Simulation summary

When interstitial B in HoY3Fe4Ge8O28 (P1) is calculated with r²SCAN+U (remark: 4f moments left out), the volume occupied by a single inserted B atom is 27.1 Å3 and the change in total magnetic moment of the cell on adding one B atom is 1 μ_B. When B in an interstitial position (B(i)) in ordered InAs0.875P0.125 (#216) is calculated with r²SCAN+rVV10, the volume occupied by a single inserted B atom is 29.6 Å3 and the change in total magnetic moment of the cell on adding one B atom is 0.00 μ_B. When interstitial B in CoNi7Si8 (P-1) is calculated with r2SCAN, the volume occupied by a single inserted B atom is 4.6 Å3 and the change in total magnetic moment of the cell on adding one B atom is 0.00 μ_B. When B in an interstitial position (B(i)) in Mg4Bi2O9 (#165) is calculated with r2SCAN, the volume occupied by a single inserted B atom is 16.7 Å3 and the change in total magnetic moment of the cell on adding one B atom is 1 μ_B. When B in an interstitial position (B(i)) in SnBeAg2Te4 (#121) is calculated with r²SCAN+rVV10, the volume occupied by a single inserted B atom is -1.6 Å3 and the change in total magnetic moment of the cell on adding one B atom is 0.00 μ_B. We ran r2SCAN on interstitial B in Sc2(CN2)3 (R-3c) and found that its volume occupied by a single inserted B atom is 9.7 Å3 and its change in total magnetic moment of the cell on adding one B atom is 1 μ_B. We ran r2SCAN on interstitial B in Pt5Cu3 (R-3m) and found that its volume occupied by a single inserted B atom is 9.9 Å3 and its change in total magnetic moment of the cell on adding one B atom is 0.00 μ_B. We ran r2SCAN on B in an interstitial position (B(i)) in RuSi2 (#64) and found that its volume occupied by a single inserted B atom is 8.6 Å3 and its change in total magnetic moment of the cell on adding one B atom is 0.00 μ_B. We ran r2SCAN on interstitial B in SnGe7 (P-43m) and found that its volume occupied by a single inserted B atom is 19.8 Å3 and its change in total magnetic moment of the cell on adding one B atom is 0.00 μ_B. When B in an interstitial position (B(i)) in In6Cd3Mg2 (#2) is calculated with r2SCAN, the volume occupied by a single inserted B atom is 9.5 Å3 and the change in total magnetic moment of the cell on adding one B atom is 0.00 μ_B. When interstitial B in CuGe12Si16P3 (P1) is calculated with r2SCAN, the volume occupied by a single inserted B atom is 11.6 Å3 and the change in total magnetic moment of the cell on adding one B atom is 0.00 μ_B. We ran r2SCAN on B in an interstitial position (B(i)) in Al6MgO10 (#8) and found that its volume occupied by a single inserted B atom is 15.7 Å3 and its change in total magnetic moment of the cell on adding one B atom is 0.94 μ_B. We ran r2SCAN on B in an interstitial position (B(i)) in Ir2Y2Si (#15) and found that its volume occupied by a single inserted B atom is 23.4 Å3 and its change in total magnetic moment of the cell on adding one B atom is 0.00 μ_B. When B in an interstitial position (B(i)) in VP4 (#15) is calculated with r2SCAN, the volume occupied by a single inserted B atom is -5.4 Å3 and the change in total magnetic moment of the cell on adding one B atom is 1 μ_B. We ran r2SCAN on B in an interstitial position (B(i)) in tetragonal CdP2 and found that its volume occupied by a single inserted B atom is 15.3 Å3 and its change in total magnetic moment of the cell on adding one B atom is 1 μ_B. When B in an interstitial position (B(i)) in beta-NaFeO2-type MgSiN2 is calculated with r2SCAN, the volume occupied by a single inserted B atom is 15.5 Å3 and the change in total magnetic moment of the cell on adding one B atom is 1 μ_B. When interstitial B in InGaN2 (Pmc21) is calculated with r2SCAN, the volume occupied by a single inserted B atom is 19.2 Å3 and the change in total magnetic moment of the cell on adding one B atom is 0.00 μ_B. We ran r2SCAN on interstitial B in rutile SnO2 (P42/mnm) and found that its volume occupied by a single inserted B atom is 26.3 Å3 and its change in total magnetic moment of the cell on adding one B atom is 0.00 μ_B. When B in an interstitial position (B(i)) in ordered In0.5Ga0.5O (#166) is calculated with r2SCAN, the volume occupied by a single inserted B atom is 28.9 Å3 and the change in total magnetic moment of the cell on adding one B atom is 0.00 μ_B. We ran r2SCAN on B in an interstitial position (B(i)) in SnMgN2 (#33) and found that its volume occupied by a single inserted B atom is 21.4 Å3 and its change in total magnetic moment of the cell on adding one B atom is 0.00 μ_B.